r²SCAN+D3(BJ) predicts that MgTi2Pt3 in P4/mmm has an enthalpy of formation of -0.97 eV per atom.

BEEF-vdW predicts that NbInGa in Cmcm has an enthalpy of formation of -0.06 eV per atom.